Calculated properties

With a mean-field microkinetic model on optB88-vdW//rev-vdW-DF2 (worse than guessing on published processes), we obtain for thermal ALD of rhodium on the (100) surface of rhodium by sequential exposure to [Rh(η5-C5H4Et)(η4-1,3-cyclohexadiene)] and O2 (doses: 10 Pa for 2 s then 100 Pa for 10 s, with 5 s purges, chd: 1,3-cyclohexadiene) (remark: this model missed its lab check; the model has no sink for the precursor's carbon, so any that stays limits growth; saturation is unsure, as dense layers rebuild the surface; self-limited growth) a net Rh growth per cycle (200 °C) of 1.7 atoms/nm², a net Rh growth per cycle (300 °C) of 2.7 atoms/nm² and a net Rh growth per cycle (400 °C) of 2.6 atoms/nm².
With HSE06, we obtain for tungsten on the hafnium site neighboring an oxygen vacancy in monoclinic HfO2 (O site with Hf coordination number 3 and average bond distance 2.08 Å, supercell moment 3 μB for charge -1, 2 μB for charge -2) (remark: the spin is unsure; the carrier changes its orbital on the way; such barriers missed their lab check, and real ones can be far lower) a Marcus capture barrier (electron capture at charge -1) of 0.01 eV.
With r²SCAN+rVV10, we obtain for a ferroelectric o-phase (Pca21) Hf0.5Zr0.5O2 (001) layer between two grounded Mo (110) contacts (8 cation planes thick, ordered alloy, bcc Mo strained to fit the film, abrupt single-domain model, polarization counted from cubic fluorite, with Mo in place of all the outermost cations and 1 O added for each outermost cation at its top interface) (remark: not checked against measurements; an energy is sensitive to spin) an energy difference between the polarities (polarized up minus down) of -1.09 J/m².
Calculations on an O atom (bonded to 1 In, 1 Ga and 1 Zn; to 1 In, 1 Ga and 2 Zn without the defect; 2.56 Å from the defect) at interstitial H (charge -1; as H on metal; nearest metals In at 1.8 Å, In at 1.9 Å, Zn at 2.7 Å, Zn at 3.0 Å and In at 3.2 Å) in a-In–Ga–Zn–O with cation ratio In:Ga:Zn = 2:1:1 with r2SCAN (remark: not checked against measurements; a learned potential made the glass; usually not the lowest form at this charge; without the cell's charged background, about 0.2 eV higher per unit of positive charge; with the core hole its sign may differ) yield an initial-state O 1s binding-energy shift (relative to its element's mean in the defect-free film) of -0.34 eV and an initial-state O 1s binding-energy shift (relative to the same atom without the defect) of -0.38 eV.
Calculations on Zn2SnO4 (P4122) with Ti on 6.25% of the Sn sites (7.7×10²⁰ cm⁻³) (periodic array of neutral dopants, at the undoped r2SCAN lattice, no spin-orbit coupling) with LAK on r²SCAN geometries (remark: not checked against measurements) yield a mean energy of the second-lowest Ti d level in the conduction band (above the valence band edge) of 5.72 eV, a bottom of the second-lowest Ti d level in the conduction band (above the valence band edge) of 5.52 eV, a top of the second-lowest Ti d level in the conduction band (above the valence band edge) of 6.05 eV, a filling of the second-lowest Ti d level in the conduction band of 0.0 % and a share on Ti of the second-lowest Ti d level in the conduction band of 36 %.
Calculations on an O atom (bonded to 2 Ga and 1 Zn; 2.85 Å from the defect) at an O vacancy (charge 0; the missing O was bonded to 2 Ga and 1 Zn; nearest metals Ga at 1.4 Å, Ga at 1.5 Å, Zn at 2.1 Å, Zn at 3.1 Å and Ga at 3.1 Å) in amorphous Ga-Zn-O with Ga:Zn = 2:1 with r2SCAN (remark: such values missed their lab check; a learned potential made the glass) yield a quadrupole coupling C_Q of ¹⁷O of 5.14 MHz and a field-gradient asymmetry η of 0.72.
With LAK with a full core hole on r²SCAN geometries, we obtain for an O atom (neighbours Zn at 1.91 Å (which has 4 O), Zn at 1.91 Å (4 O), Zn at 1.96 Å (4 O), Zn at 2.30 Å (5 O); 2.58 Å from the defect) at an O vacancy (charge +2; the missing O was bonded to 1 In and 2 Zn; nearest metals Zn at 2.2 Å, Zn at 2.3 Å, In at 2.4 Å, Zn at 3.1 Å and In at 3.1 Å) in a-In–Ga–Zn–O with cation ratio In:Ga:Zn = 2:1:3 (spectral broadening 1 eV, measured ZnO peak used as the energy calibration standard) (remark: not checked against measurements; a learned potential made the glass) a peak cross-section of the O K-edge absorption (1st of 3 peaks) of 0.77 Mb, a peak cross-section of the O K-edge absorption (2nd of 3 peaks) of 0.62 Mb and a peak cross-section of the O K-edge absorption (3rd of 3 peaks) of 0.66 Mb.
Calculations on sulfur on the oxygen site neighboring zirconium on the silicon site in low quartz (SiO2) (charge state -1, total spin 1/2, approximate point group C1) with PBEsol on HSE06 geometries yield a net spin on all the O atoms of 0.30 electrons, a net spin on all the S atoms of 0.06 electrons, a net spin on all the Si atoms of 0.09 electrons and a net spin on all the Zr atoms of 0.55 electrons.
Calculations on the reaction NH2(surface) + 1/2 F2(g) → F(surface) + 1/2 N2(g) + H2(g) on GaN(10-10) terminated by one NH2 per top Ga and one H per top N, after NH2→F substitution of 6.1 per nm² (in-plane supercell area: 0.99 nm2) with r²SCAN+rVV10 (remark: not checked against measurements) yield a mean reaction energy (from zero up to this coverage) of -2.55 eV.
With PBEsol ΔSCF on r²SCAN+rVV10 geometries, we obtain for a Cl atom (in ClMoO2; bonded to Mo) of reacted MoO2Cl2 (split into ClMoO2 (on O and Ti) and Cl (on Ti)) on clean rutile TiO2(110) surface (areal coverage of 0.87 per square nanometer) (remark: its lab check passed, but had no case like this; other products may be lower) a core-level Cl 2p3/2 binding energy (from the vacuum level of the adsorbate-free surface, calibrated to one measured line) of 205.39 eV.
With r2SCAN, we obtain for polar orthorhombic (Pca21) HfO2 with Sc on 6.25% of the cation sites and V on 6.25% of the cation sites (stress-free, one quasi-random Hf28Sc2V2O64 cell) (remark: not checked against measurements) a lattice constant a of 5.287 Å, a lattice constant b of 5.007 Å and a lattice constant c of 5.053 Å.
With HSE06 on r²SCAN geometries, we obtain for an O atom (bonded to 3 Ga; 3.75 Å from the defect) at an O vacancy holding two H (charge 0; as two H on metals; the missing O was bonded to 3 Ga; nearest metals Ga at 2.1 Å, Ga at 2.3 Å, Ga at 2.9 Å, Zn at 3.0 Å and Ga at 3.2 Å) in a-In–Ga–Zn–O with cation ratio In:Ga:Zn = 1:4:1 (remark: such values missed their lab check; a learned potential made the glass; includes a lasting rearrangement of the glass) a quadrupole coupling C_Q of ¹⁷O of 5.47 MHz.
Calculations on TiI4 adsorbed on Al-terminated γ-TiAl(110) precovered with 17.5 Al per nm² (1.37 nm² cell) with optB88-vdW//rev-vdW-DF2 (remark: the same calculation in rev-vdW-DF2 missed its lab check on clean surfaces; an adsorbed state may be short-lived; it may split as it lands; it binds differently on the clean surface) yield a change in adsorption energy from the clean surface (positive if weaker) of -0.91 eV.
Calculations on Pd_Ni in NiAl(100) (Al-terminated, site depth 1.4 Å) with rev-vdW-DF2 yield a height of Pd above the clean surface's top atoms of -1.00 Å, a displacement of Pd from the lattice site of 0.36 Å, a distance from Pd to the nearest Al of 2.49 Å, a distance from Pd to the nearest Ni of 2.89 Å, a Bader charge of Pd of -2.07 e and a largest displacement of a host atom of 0.23 Å.
With BEEF-vdW on rescaled rev-vdW-DF2 geometries, we obtain for subsurface O_i at the Si-terminated MnP-type RhSi(011) surface (b < a < c, O adlayer at 5.1 nm⁻² (4/cell), most weakly held adatom, most stable subsurface site (≤ 2.15 Å), coadsorbed atoms left on the surface) (remark: the same calculation in rev-vdW-DF2 missed its lab check on pure metals; reference state: metastable, as a structure with a displaced host atom lies lower) an energy relative to O on the surface of 1.24 eV.
With LAK ΔSCF on r²SCAN geometries, we obtain for an O atom (neighbours Zn at 1.89 Å (which has 4 O), Zn at 1.91 Å (4 O), Zn at 2.00 Å (3 O), Zn at 2.04 Å (4 O); 3.69 Å from the defect) at an O vacancy holding one H (charge -1; as H on metal; the missing O was bonded to 1 Ga and 3 Zn; nearest metals Ga at 1.8 Å, Zn at 2.1 Å, Zn at 2.2 Å, Zn at 2.8 Å and Zn at 3.2 Å) in amorphous Ga-Zn oxide (Ga:Zn = 1:2) (remark: not checked against measurements; a learned potential made the glass; metals trap two of the electrons, and in HSE06 such forms are almost never as stable as charge +1; without the cell's charged background, about 0.2 eV higher per unit of positive charge) a core-level O 1s binding-energy shift (relative to its element's mean in the defect-free film) of -0.14 eV.